Calculated properties

Formula & Symmetry & System & Method & Remark & Result \\
\hline
Si3N4 & - & struck Si lattice atom, β-Si3N4 structure, PKA coordinated by 4 N, 182-atom supercell, 0 K, recoil direction ~3° from [10-10] and 51° from the direction to a bonded neighbor, impact parameter 1.1 Å with the Si atom 2.8 Å ahead, single trajectory at a PKA energy of 35.7 eV & HSE06 on r2SCAN geometries & not checked against measurements & trajectory maximum of E_pot − E_pot(perfect crystal) 28.18 eV \\
MgO & Fm-3m & struck Mg lattice atom, PKA bonded to 6 O, 184-atom supercell, T = 0 K, recoil about 3° off [100] and 3° from the direction to a bonded neighbor, impact parameter 0.1 Å with the O atom 2.1 Å ahead, single trajectory at a PKA energy of 117 eV & r2SCAN molecular dynamics & - & excess potential energy over the defect-free crystal at t = 34.3 fs 69.16 eV; excess potential energy over the defect-free crystal at t = 51.47 fs 65.33 eV; excess potential energy over the defect-free crystal at t = 76.3 fs 62.47 eV; excess potential energy over the defect-free crystal at t = 113.99 fs 49.09 eV; excess potential energy over the defect-free crystal at t = 171.57 fs 46.76 eV; excess potential energy over the defect-free crystal at t = 257.46 fs 36.63 eV \\
Si & Fd-3m & struck Si lattice atom, E_PKA = 24.8 eV, one run, T = 0 K, 144 atoms, CN = 4 (Si), initial velocity along [-1 0.03 0.54], 40° off the PKA→bonded neighbor vector, impact parameter b = 1.1 Å to Si 3.7 Å ahead & HSE06 on r2SCAN geometries & not checked against measurements & trajectory maximum of E_pot − E_pot(perfect crystal) 20.89 eV \\
SiC & P63mc & struck C lattice atom, polytype 4H, site: one of the inequivalent positions, coordination: 4 Si, cell: 192 atoms at 0 K, recoil: ≈3° off a bond axis and toward that neighbor, angle to closest bond direction: 3°, angle to c: 68°, impact parameter: 0.1 Å to Si lying 1.9 Å ahead, recoil energy: 42.8 eV, one run & RPBE on r2SCAN geometries & not checked against measurements & trajectory maximum of E_pot − E_pot(perfect crystal) 32.81 eV \\
HfO2 & - & struck O lattice atom, monoclinic baddeleyite structure, axes a < b < c, β = 99°, bonded to 4 Hf, 192-atom cell at 0 K, kicked along [1 0.07 0.37], 61° from pointing at a bonded neighbour, on a line that passes 0.9 Å from the O atom 2.8 Å ahead, one trajectory after a recoil of 27.1 eV & HSE06 on r2SCAN geometries & not checked against measurements & trajectory maximum of E_pot − E_pot(perfect crystal) 20.20 eV \\
AlN & P63mc & recoiling Al atom, wurtzite structure, bonded to 4 N, 192-atom cell at 0 K, kicked about 3° off the line of one of its bonds, away from that neighbour, 67° from pointing at a bonded neighbour, 72° from the c axis, on a line that passes 1.3 Å from the Al atom 4.2 Å ahead, one trajectory after a recoil of 29.7 eV & r2SCAN molecular dynamics & - & excess potential energy over the defect-free crystal at t = 37.07 fs 18.83 eV; excess potential energy over the defect-free crystal at t = 54.05 fs 21.65 eV; excess potential energy over the defect-free crystal at t = 81.15 fs 22.39 eV; excess potential energy over the defect-free crystal at t = 120.1 fs 21.20 eV; excess potential energy over the defect-free crystal at t = 180.5 fs 18.57 eV; excess potential energy over the defect-free crystal at t = 271.73 fs 17.12 eV \\
SiGe & F-43m & recoiling Ge atom, bonded to 4 Si, 144-atom cell at 0 K, kicked about 3° off [-1-1-1], 3° from pointing at a bonded neighbour, on a line that passes 0.1 Å from the Si atom 2.4 Å ahead, one trajectory after a recoil of 11.9 eV & RPBE on r2SCAN geometries & not checked against measurements & trajectory maximum of E_pot − E_pot(perfect crystal) 8.38 eV \\
Al2O3 & - & struck Al lattice atom, corundum, CN = 6 (O), 190 atoms, 0 K, one run with E_PKA = 56.3 eV, direction [1 -0.81 -0.19 -0.49], 39° off a PKA-to-ligand vector, impact parameter b = 0.7 Å to Al 3.1 Å ahead & PBEsol on r2SCAN geometries & not checked against measurements & trajectory maximum of E_pot − E_pot(perfect crystal) 37.30 eV \\
GaAs & F-43m & struck As lattice atom, PKA bonded to 4 Ga, 144-atom supercell, T = 0 K, recoil about 3° off [111] and 68° from the direction to a bonded neighbor, impact parameter 2.1 Å with the Ga atom 4.2 Å ahead, single trajectory at a PKA energy of 11.9 eV & r2SCAN molecular dynamics & - & excess potential energy over the defect-free crystal at t = 59.28 fs 8.73 eV; excess potential energy over the defect-free crystal at t = 95.11 fs 9.60 eV; excess potential energy over the defect-free crystal at t = 140.11 fs 10.29 eV; excess potential energy over the defect-free crystal at t = 200.11 fs 10.27 eV; excess potential energy over the defect-free crystal at t = 305.11 fs 9.82 eV; excess potential energy over the defect-free crystal at t = 455.11 fs 8.64 eV \\
SiO2 & - & struck O lattice atom, α-quartz prototype, PKA CN = 2 (Si), N = 180 atoms, T = 0 K, v0 along [-0.78 1 -0.22 -0.16], 89° to a PKA→neighbor bond, impact parameter b = 0.8 Å for O 3.5 Å downrange, E_PKA = 13.1 eV, single run & HSE06 on r2SCAN geometries & not checked against measurements & trajectory maximum of E_pot − E_pot(perfect crystal) 11.27 eV \\